{"compound": "B4 magnesium selenide", "system": "biaxially strained by +2% in the (0001) plane", "method": "PBE", "volume per atom [Å3/atom]": 28.0}
{"compound": "Sc2SeN", "space_group": "P4/mmm, #123", "method": "PBE", "remark": "doubtful: the cell and its end members may not have kept one structure", "mixing enthalpy with respect to Fm-3m ScSe and Fm-3m ScN [meV per atom]": 505.2}
{"compound": "hcp lanthanum", "space_group": "P63/mmc, #194", "method": "PBEsol", "density of states within about 0.2 eV of the Fermi energy [states/eV per atom]": 1.841, "mean Fermi velocity ⟨vF⟩ [10⁵ m/s]": 3.557, "intraband plasma frequency ωp (isotropic average) [eV]": 5.288, "intraband plasma frequency ωp (E ∥ ab) [eV]": 5.106, "ħω_p,c [eV]": 5.635, "direction-averaged ρλ [10⁻¹⁶ Ω m²]": 8.336}
{"compound": "B3 beryllium telluride", "method": "PBEsol", "compression modulus [GPa]": 60, "experiment": "bulk modulus 66.8 GPa"}